cubic Laves phase TiCo$_2$, Y-on-Ti substitution (Y$_\text{Ti}$), site fraction 1/8 by HSE (remark: doubtful: it includes the strain energy of another functional's geometry) -> substitution energy E$_{sub}$ 0.68 eV
Y$_2$Pd$_4$ZnSi$_3$ [P$\bar{4}$m2], Cd-on-Zn substitution (Cd$_\text{Zn}$), site fraction 1/4 by GGA-PBEsol -> substitution energy E$_{sub}$ 0.77 eV
NiBiF$_5$ [C2/c], Si-on-Bi substitution (Si$_\text{Bi}$), site fraction 1/4 by r2SCAN+rVV10 (remark: not the ground state; doubtful: it includes the strain energy of another functional's geometry) -> substitution energy E$_{sub}$ -0.06 eV
TiTaNb6 [Amm2], Zr substituting for Nb (site 2 of 4), 1 in 24 by r²SCAN -> substitution energy E$_{sub}$ 0.42 eV